## Ge2MgS2Te (#156)
DFT (r2SCAN) results
enthalpy of formation: -0.5 eV per atom

## LiSnSb (#156)
r2SCAN+rVV10 results
enthalpy of formation: -0.2 eV per atom

## Sc2GeS4 (#166)
optB86b-vdW results
remark: doubtful: it includes the strain energy of another functional's geometry
enthalpy of formation: -0.9 eV per atom

## Hf2TaNbC4 (#139)
RPA@r2SCAN results
enthalpy of formation: -0.9 eV per atom

## SrYAl4 (#119)
PET-OMat-S (machine-learned potential) results
enthalpy of formation: -0.3 eV per atom

## Ra2SrS3 (#71)
DFT (r2SCAN) results
enthalpy of formation: -2.3 eV per atom

## Y2HfC3 (#139)
revTPSS results
enthalpy of formation: -0.4 eV per atom

## InGa3Sb2As2 (#6)
SG4 results
enthalpy of formation: -0.1 eV per atom

## BeInAlSe3S (#1)
mBEEF results
enthalpy of formation: -0.9 eV per atom

## ZrPd2P2 (#164)
r2SCAN+rVV10 results
enthalpy of formation: -0.9 eV per atom

## TiNi2Cu (I-4m2)
DFT (LDA) results
enthalpy of formation: -0.4 eV per atom

## Ag3IrAu2 (P4/mmm)
PET-OMAD-S (machine-learned potential) results
enthalpy of formation: 0.2 eV per atom

## LaAuZn2Sn (#107)
vdW-DF3-opt1 results
remark: doubtful: it includes the strain energy of another functional's geometry
enthalpy of formation: -0.5 eV per atom

## K4HClBr2 (P2/m)
DFT (r2SCAN) results
enthalpy of formation: -1.6 eV per atom

## BaMgGa3 (#119)
PET-MAD-S 1.6 (machine-learned potential) results
enthalpy of formation: -0.5 eV per atom

## BaCdGa (#194)
DFT (r2SCAN) results
enthalpy of formation: -0.4 eV per atom

## Ba2AuIn3 (#8)
DFT (r2SCAN) results
enthalpy of formation: -0.7 eV per atom

## HfZr3Pt2 (P4mm)
DFT (PBEsol) results
enthalpy of formation: -0.7 eV per atom

## CuAl5O8 (#216)
hybrid DFT (HSE06) results
enthalpy of formation: -2.8 eV per atom

## Y2LaInO (P4/mmm)
DFT (r2SCAN) results
enthalpy of formation: -1.6 eV per atom

## Cd3Sc3P3SeS2 (#8)
DFT (LDA) results
enthalpy of formation: -0.8 eV per atom

## Tl3SbSe3 (R3m)
PET-OMAD-S (machine-learned potential) results
enthalpy of formation: -0.3 eV per atom

## PtNiSi2 (#26)
MACE-MPA-0 (machine-learned potential) results
enthalpy of formation: -0.6 eV per atom

## Ti4IrCu (P4/mmm)
DFT (r2SCAN) results
enthalpy of formation: -0.4 eV per atom

## CdTe (#136)
DFT (PBEsol) results
enthalpy of formation: -0.3 eV per atom
measured: CdTe (F-43m): formation enthalpy = -93 kJ/mol, or -0.48 eV/atom

## ordered Ba0.5Sr0.5F (#166)
PET-MAD-S 1.6 (machine-learned potential) results
enthalpy of formation: -3.1 eV per atom

## Ni2CuGa (#123)
hybrid DFT (HSE06) results
enthalpy of formation: -0.3 eV per atom

## TiNiAs (#194)
AM05 results
enthalpy of formation: -0.7 eV per atom

## Ag8Al (#139)
DFT (PBEsol) results
enthalpy of formation: 0.0 eV per atom

## ZnGa3Ge4 (#44)
DFT (PBEsol) results
enthalpy of formation: 0.2 eV per atom

## AuIrSe2 (#166)
DFT (LDA) results
enthalpy of formation: 0.1 eV per atom

## CdHg2Zn2S5 (#44)
DFT (PBEsol) results
enthalpy of formation: -0.5 eV per atom